Simulation summary

When the (100) surface of MgZnO2 [P4/nmm] (7.5 Å film) is calculated with HISS, the valence band maximum below the vacuum level is 5.8 eV.

When a neutral vacant chromium site (8-fold site) in Cr8Ru intermetallic [I4/mmm] (cell size N_atoms = 27) is calculated with AM05, the electronic DOS in a window of about ±0.4 eV centered on the Fermi energy is 0.982 states/eV per atom.

When the (001) surface of TmAu2 [I4/mmm] (4.5 Å film) is calculated with PBEsol+SOC, the net magnetization is 0.4 Bohr magnetons per atom.

We ran r2SCAN+rVV10 on an atomically thin sheet of titanium telluride Ti3Te2 [I4/mmm] (1 ML) and found that its electronic DOS in a window of about ±0.2 eV centered on the Fermi energy is 0.760 states/eV per atom.